DFT results

Q: What does DD-RSH-CAM give for the Na_In defect in tetragonal InAlP2 (P-4m2)?
A: The minimum Na–P interatomic distance in charge state +1 is 2.70 Å, the magnitude of the Na displacement from its lattice site for defect charge +1 is 0.62 Å, the minimum Na–P interatomic distance in charge state 0 is 2.65 Å, the magnitude of the Na displacement from its lattice site for defect charge 0 is 0.23 Å, the minimum Na–P interatomic distance in charge state -1 is 2.61 Å and the magnitude of the Na displacement from its lattice site for defect charge -1 is 0.05 Å.